Simulation summary

Compound	Theory	Remark	Result
SiGe(110) (F-43m)/CuBr(110) (F-43m) heterojunction	hybrid DFT (HSE06)	not checked against measurements	VBO (film relative to the substrate) 0.53 eV; CBO (film relative to the substrate) -0.63 eV
Pm-3m AuZn(111) on R-3c Ga2O3(0001)	r2SCAN+rVV10 with HSE06 band edges	this method failed a lab check: a barrier's change between two metals on one substrate	barrier height ΦBn 1.13 eV; barrier height ΦBp 3.51 eV
Sb(0001) (R-3m) deposited on Ca2SnO4(010) (Pbam)	r2SCAN+rVV10	this method failed a lab check: work of separation	work of separation (WoS) 0.53 J/m²
Cmcm TiSi2(001) on Pn-3m Ag2O(110)	r2SCAN+rVV10	-	minimum distance across the interface d_min 1.64 angstrom; interfacial dipole energy 0.06 eV
Fe(110) on BaF2(111) (fluorite structure)	r2SCAN+rVV10	this method failed a lab check: a work of adhesion's change between two substrates	interfacial cleavage energy 0.62 J/m²; work of adhesion (capped at twice the metal surface energy) 0.62 J/m²; equilibrium contact angle 141 degrees
film of TiTc(110) (Pm-3m) on InBr(010) (Cmcm)	r2SCAN+rVV10 with HSE06 band edges	this method failed a lab check: a barrier's change between two metals on one substrate	barrier height ΦBn 0.02 eV; barrier height ΦBp 1.29 eV
Pd(001) in contact with AlN(10−10)	r2SCAN+rVV10	this method failed its lab check	interfacial cleavage energy 2.78 J/m²; work of adhesion (capped at twice the metal surface energy) 2.78 J/m²; equilibrium contact angle 71 degrees
Ag(110) (Fm-3m) deposited on ZnSiAs2(101) (I-42d)	r2SCAN+rVV10	-	minimum distance across the interface d_min 2.54 angstrom; interfacial dipole energy -0.57 eV
Cs(110) (Im-3m) deposited on ZnGa2O4(110) (Fd-3m)	r2SCAN+rVV10	this method failed a lab check: work of separation	work of separation (WoS) 1.12 J/m²
GaAs(110) (F-43m) deposited on AlInAs2(112) (P-4m2) [zincblende (110)], coincidence cell 2	r2SCAN+rVV10	-	interfacial separation energy per unit area 1.64 J/m²; closest atomic contact across the interface 2.46 angstrom; dipole at the interface 0.09 eV
Al(001) in contact with Hf-ended SrHfO3(101)	r2SCAN+rVV10	this method failed its lab check	interfacial cleavage energy 1.41 J/m²; work of adhesion (capped at twice the metal surface energy) 1.41 J/m²; equilibrium contact angle 80 degrees
film of Nb2B3(111) (Cmcm) on In2Ge2O7(111) (C2/m)	r2SCAN+rVV10 with HSE06 band edges	this method failed a lab check: a barrier's change between two metals on one substrate	barrier height ΦBn 0.27 eV; barrier height ΦBp 3.61 eV